## La2Ru2Ga (C2/c, #15)
DFT (PBEsol) results
transverse sound velocity vt of the polycrystalline aggregate: 1.661 km/s
θD from elastic constants: 202.2 K

## Zn2AlNO2 (Cmc2_1, #36), (100) surface plane, film 14.2 angstroms in thickness
r2SCAN+D3(BJ)-ATM results
ionization potential (IP): 5.79 eV

## HfTi3As2P2 (P3m1, #156), (11-20) surface plane, film 3.6 angstroms in thickness
DFT (PBEsol) results
electronic density of states near the Fermi level (within about 0.2 eV): 0.590 states/eV per atom

## PtPd3Te8 (C2/m, #12)
OFR2 results
remark: doubtful: it includes the strain energy of another functional's geometry
formation energy: -0.38 eV per atom

## In4P3As (P3m1), (11-20) surface, 10.5 Å film
SOGGA results
remark: doubtful: it includes the strain energy of another functional's geometry
specific surface energy: 0.57 J m⁻²

## InAlSb2 (R3m), (11-20) surface, 11.2 Å film
DFT (PBEsol) results
theoretical VBM–CBM gap: 0.52 eV

## YSc3Al4N8 (Cm)
hybrid DFT (HSE06) results
theoretical largest spacing between adjacent energy levels near the Fermi level: 2.000 eV
theoretical gap between the highest occupied and lowest unoccupied levels: 2.000 eV

## stannite-type copper zinc tin selenide, point defect Mo(Sn), site fraction 1/5
PBEsol+U results
total spin magnetic moment of the cell: 1.928 μ_B
largest atomic spin magnetic moment: 1.445 μ_B

## ZrTiPdIn (P4mm, #99), (110) surface plane, film 12.8 angstroms in thickness
r2SCAN+SOC results
electron work function: 4.06 eV

## BaRu2BP (I4mm), neutral B interstitial, 25-atom cell
N12 results
electronic density of states near the Fermi level (within about 0.4 eV): 0.500 states/eV per atom

## NbPd2, (110)-oriented slab, ~9 Å thick, outermost Nb replaced by Ta
hybrid DFT (HSE06) results
theoretical VBM–CBM gap: 0.00 eV

## Hf2Ni2GaBi (I-42d, #122)
DFT (PBEsol) results
effective mass of electrons: 0.51 m₀

## SrBiVO5 (P-1, #2), neutral point defect v(V), supercell of 32 atoms
DFT (r2SCAN) results
total spin magnetic moment of the cell: 1 μ_B
largest atomic spin magnetic moment: 0.322 μ_B

## SrPd2ZnGa (I-4m2, #119), neutral point defect O(i), 25-atom supercell, elemental reference states
MACE-MPA-0 (machine-learned potential) results
ΔEf: -2.18 eV

## Sc2SbO2 (I4/mmm, #139), point defect Mo(Sb), site fraction 1/5
DFT (PBEsol) results
ΔE_sub: 3.18 eV

## GaAlS3 (Cmc21), sheet, 1 layer
HSEsol results
CBM depth below vacuum: 3.54 eV

## BaMgGa (P4/nmm)
DFT (r2SCAN) results
electronic density of states near the Fermi level (within about 0.4 eV): 0.687 states/eV per atom

## VSn2Se6 (C2/m, #12), 2D sheet, thickness 1 layer
rev-vdW-DF2 results
formation energy: -0.31 eV per atom

## Zr3GaO (Cmcm)
SevenNet-l3i5 (machine-learned potential) results
remark: doubtful: it relaxed to a cell whose proportions differ from the given one's by over 8%
average volume per atom: 17.7 Å^3/atom

## La2Ir4InGa3 (P-4m2, #115), point defect Tl(In), site fraction 1/4
optPBE-vdW results
electronic density of states near the Fermi level (within about 0.4 eV): 0.486 states/eV per atom

## Pd2NiTe4 (C2/m, #12), (110) surface plane, film 7.6 angstroms in thickness
MS0 results
remark: doubtful: it includes the strain energy of another functional's geometry
specific surface energy: 0.40 J m⁻²

## MgHf2Pd9 (P4/mmm, #123), neutral point defect V(Pd) (site 3 of 4), 24-atom supercell, elemental reference states
hybrid DFT (HSE06) results
remark: doubtful: it includes the strain energy of another functional's geometry
ΔEf: 2.25 eV

## Y4AsSe3 (Pm-3m, #221)
rev-vdW-DF2 results
electronic density of states near the Fermi level (within about 0.4 eV): 0.437 states/eV per atom

## K2VBr6 (C2/m, #12)
PBEsol+DMFT results
largest lasting magnetic moment of any d shell in the paramagnetic regime: 1.118 μ_B
largest instantaneous d-shell moment m_inst: 1.742 μ_B